{"compound": "CdCuCsSe2", "space_group": "Cmme", "method": "DFT (r2SCAN)", "hole effective mass mh* harmonically averaged over directions [m_0]": 1.227}
{"compound": "TiPdPtTe3Se3", "space_group": "R3", "method": "r²SCAN+rVV10", "remark": "doubtful: the gap is so narrow that the bands may be inverted", "hole effective mass mh* harmonically averaged over directions [m_0]": 0.947}
{"compound": "Zn2Pb2S3Se", "space_group": "P3m1", "method": "TASK", "hole effective mass mh* harmonically averaged over directions [m_0]": 0.514}
{"compound": "Ge2SSe3", "space_group": "Cm", "method": "r²SCAN+D3(BJ)", "hole effective mass mh* harmonically averaged over directions [m_0]": 1.573}
{"compound": "Be2CdS2Se", "space_group": "C222", "method": "HLE17", "hole effective mass mh* harmonically averaged over directions [m_0]": 0.618}
{"compound": "MgBa2Se2I2", "space_group": "I4/mmm", "method": "TASK", "hole effective mass mh* harmonically averaged over directions [m_0]": 0.705}
{"compound": "RbLiH2I4", "space_group": "I222", "method": "DFT (r2SCAN)", "hole effective mass mh* harmonically averaged over directions [m_0]": 0.815}
{"compound": "Sr3SSe2", "space_group": "Immm", "method": "DFT (PBEsol)", "hole effective mass mh* harmonically averaged over directions [m_0]": 0.435, "Hill shear modulus [GPa]": 30.86, "aggregate Young's modulus Y (VRH) [GPa]": 76.18, "Poisson's ratio (Hill)": 0.234, "polycrystalline longitudinal sound velocity [km/s]": 4.510}
{"compound": "ScNaS2", "space_group": "P-3m1", "method": "DFT (r2SCAN)", "hole effective mass mh* harmonically averaged over directions [m_0]": 0.507}
{"compound": "GaCsGeSeS3", "space_group": "P1", "method": "r²SCAN+D3(BJ)-ATM", "remark": "doubtful", "hole effective mass mh* harmonically averaged over directions [m_0]": 1.409}
{"compound": "Na2CdGeS4", "space_group": "I-4", "method": "AM05", "remark": "doubtful", "hole effective mass mh* harmonically averaged over directions [m_0]": 1.372}
{"compound": "CuAsO4", "space_group": "I-4", "method": "LAK", "hole effective mass mh* harmonically averaged over directions [m_0]": 2.461}